Simulation summary

crystal; space group; functional; n; optical anisotropy Δn; expt.
calcium carbonate (CaCO3); No. 4; r2SCAN, of the electrons alone, at long wavelengths; 1.638; 0.179; "CaCO3 (calcite): refractive index 1.658 (at 589 nm, one index of a birefringent crystal); CaCO3 (calcite, R-3c): size of the birefringence 0.164 (single crystal, at 1000 nm)"